Simulation summary

## Sc2RuFe (P4/mmm)
HSE06 hybrid DFT results
remark: doubtful
elastic constant C44: 56.10 GPa
Poisson's ratio (Hill average): 0.262
longitudinal speed of sound in a polycrystal: 5.740 km/s
transverse speed of sound in a polycrystal: 3.260 km/s
elastic Debye temperature: 418.1 K

## stannite-type AZTS
HSE06 hybrid DFT results
volume: 23.2 Å³ per atom

## K2PbSeSO8 (R3m)
DFT-LDA results
mean electron mass: 0.86 electron masses

## Ag2ZnSiS2Se2 (Fmm2)
DFT (PBEsol) results
remark: without LO-TO splitting
top optical phonon: 459 cm⁻¹

## Y3Rh2Ag (P4/mmm), -1.5% (001) biaxial strain
DFT (PBEsol) results
lowest optical phonon at the zone centre (negative if imaginary): 63.15 cm⁻¹

## In2Ga4AlP7 (Imm2)
r2SCAN meta-GGA results
hole mass (harmonic mean over directions): 0.289 m_e

## InGa2P3 (Cmc21), +2.4% biaxial strain in the (100) plane, other dimensions held
DFT-LDA results
calculated band gap: 0.59 eV

## SiGe (P21)
r2SCAN meta-GGA results
calculated band gap: 1.14 eV
experimental value: Si0.5Ge0.5 (alloy, amorphous): optical gap = 1.43 eV (film, hydrogenated a-Si,Ge:H, about 50 at.% Ge, magnetron sputtered, Tauc plot)

## Ga3AsBi2 (Cmc21), on the lattice of Ga3AsSb2
TASK results
density of states within about 0.4 eV of the Fermi level: 0.022 states/eV per atom

## SnGe (Pmna)
DFT (PBEsol) results
volume: 28.5 Å³ per atom

## CaSc2HfO6 (R-3)
r2SCAN+rVV10 results
energy of formation: -3.71 eV per atom

## ZrVNb2N4 (P3m1), on the lattice of ZrTaNb2N4
rVV10 results
density of states within about 0.2 eV of the Fermi level: 0.318 states/eV per atom

## YHfTiIr2 (F222)
PBEsol+DMFT results
largest lasting moment of a d shell in the paramagnet: 0.149 μB
largest instantaneous moment of a d shell: 1.579 μB
mass enhancement of the quasiparticles: 1.054

## Ge4S3SeTe4 (P3m1)
r2SCAN+rVV10 results
lowest optical phonon at the zone centre (negative if imaginary): -30.38 cm⁻¹

## W2NiAl3 (R-3m), ε_[0001] = -1.5%, uniaxial
r2SCAN meta-GGA results
volume: 13.5 Å³ per atom

## GaAl2N3 (P4/nmm), +2.4% (110) biaxial strain
r2SCAN meta-GGA results
energy relative to the unstrained cell: 12.50 meV/atom
mean in-plane stress, positive in tension: 9.191 GPa

## gallium orthovanadate (C2/m)
r2SCAN meta-GGA results
volume: 11.3 Å³ per atom

## NaGeSb (P3m1)
r2SCAN meta-GGA results
remark: doubtful: the gap is so narrow that the bands may be inverted
mean electron mass: 0.21 electron masses

## Pb2GeSn (P3m1), -2.4% biaxial strain in the (0001) plane
r2SCAN meta-GGA results
lowest optical phonon at the zone centre (negative if imaginary): 19.61 cm⁻¹

## TlSbTeO6 (P312), -2% (0001) biaxial strain
HSEsol results
calculated band gap: 3.32 eV

## MgTiIrAl (F-43m)
DFT-LDA results
energy of formation: -0.67 eV per atom

## Ga2AlBN4 (P-42m), under +2.25% shear between [100] and [001]
DSH results
calculated band gap: 4.68 eV

## Ga4AlP4Sb (Imm2), -2% (001) biaxial strain
DFT (PBEsol) results
lowest optical phonon at the zone centre (negative if imaginary): 54.39 cm⁻¹

## TlSbS3 (Cmc21)
r2SCAN+D3(BJ) results
remark: without LO-TO splitting
top optical phonon: 298 cm⁻¹